Simulation summary

Q: What does r2SCAN give for La2MgO4 in I4/mmm?
A: The density ρ is 6.40 g/cm³, the energy relative to competing phases is 42 meV atom⁻¹ and the cohesive energy (E$_{coh}$) is 6.43 eV per atom.